Simulation summary

With rVV10, we obtain for a neutral zirconium vacancy in ordered ZrBr₂.₅Cl₀.₅ (Amm2) (32-atom supercell) a density of states within about 0.4 eV of the Fermi level of 0.275 states/eV per atom.
With MVS, we obtain for the (100) surface of LiSrBi (P4/nmm) (12.0 Å film) an ionization potential of 3.70 eV.
Calculations on a ZnCu₄Ni₄(001) slab (I4/mmm) (7.1-Å-thick slab) with PET-OMat-S (machine-learned potential) yield a surface energy of 1.90 J/m².
With HSE06, we obtain for Sc₅As₄Se (I4/m) a volume of 20.4 Å³ per atom.
Calculations on an iridium-on-selenium substitution in β-indium monoselenide (substituted fraction x = 1/16) with mBEEF (remark: doubtful) yield a net spin moment of the cell of 0.984 μB.
With PBEsol, we obtain for a TaBa₂RbO₅(100) slab (Immm) (8.1-Å-thick slab) a surface energy of 0.63 J/m².
With r2SCAN, we obtain for an ordered Mg₀.₄Cd₀.₆Se₀.₄Te₀.₆(010) slab (Imm2) (6.7-Å-thick slab) an electron affinity of 3.81 eV.
Calculations on a neutral silicon antisite on the niobium site in WNbGeSi₃ (P4mm) (supercell size: 24 atoms, reference: pure elements) with HSE06 (remark: doubtful: it includes the strain energy of another functional's geometry) yield a defect formation energy of 4.96 eV.
With PET-OMat-S (machine-learned potential), we obtain for CdK₄P₂ (R3̄m) an elastic constant C44 of 5.15 GPa, a Poisson's ratio (Hill average) of 0.293, a longitudinal speed of sound in a polycrystal of 3.509 km/s, a transverse speed of sound in a polycrystal of 1.898 km/s and an elastic Debye temperature of 189.6 K.
With revTPSS, we obtain for SbAs (Imm2) (remark: doubtful: it includes the strain energy of another functional's geometry) an energy of mixing from Sb and As in the Imma structure of -22.94 meV/atom.
With PBEsol, we obtain for WRu3 (I4/mmm) a volume of 13.9 Å³ per atom.
Calculations on a 2D sheet of SbSe₂ (P3̄m1) (2 layers thick) with r2SCAN+rVV10 yield a density of states within about 0.2 eV of the Fermi level of 0.532 states/eV per atom.